crystal & functional & remark & migration barrier in the easiest direction minus the bulk's [eV] & migration barrier in the easiest direction minus the bulk's, plus the segregation energy [eV] \\
\hline
diffusion of the pair of substitutional Si and a vacancy on Ni sites along the Σ9 (221)[1-10] symmetric tilt grain boundary in CsCl-type NiAl & PBEsol & not checked against measurements; a path might leave an antisite behind; the defect's lowest form includes an antisite, and might come apart; a lower path may exist & -0.05 & -1.80 \\
diffusion of the interstitial Cl along the Σ7 (21-30) twin boundary in WC-type TaN & PBEsol & not checked against measurements; a path might leave an antisite behind; the defect's lowest form includes an antisite, and might come apart; some host atoms leave their sites in the lowest form & -0.88 & -9.28 \\